At the HSE level, Hf7 Ta1 [Im-3m, No. 229] (remark: doubtful: the cell and its end members may not have kept one structure) shows a mixing energy relative to Ta and Hf in the Im-3m structure of 45.59 meV atom⁻¹.